First-principles data

When the (11-20) surface of CaMgCu2P2 in P-3m1 (7.9 Å film) is calculated with DFT-HSE06, the computed E_gap is 0.9 eV.

When a neutral Se-on-Te antisite (Se_Te) (site 3 of 3) in rhombohedral Zn3MgSeTe3 in R3m, #160 (periodic cell with 32 atoms) is calculated with DFT-r2SCAN, the mean radial shift ⟨Δr⟩ of the defect's first neighbours (negative if inward) is -0.125 Å and the largest atomic shift in the host crystal is 0.177 Å.

When orthorhombic Sc3GeS2 in Immm, #71 is calculated with r2SCAN+SOC, the average DOS within approximately ±0.2 eV of the Fermi level is 0.299 states/eV per atom.

We ran DFT-r2SCAN on As replacing S (As_S) (site 3 of 4) in trigonal NbHf3S8 in P-3m1, #164 (sublattice concentration 1/24) (remark: doubtful: it includes the strain energy of another functional's geometry) and found that its substitution energy is 3.1 eV.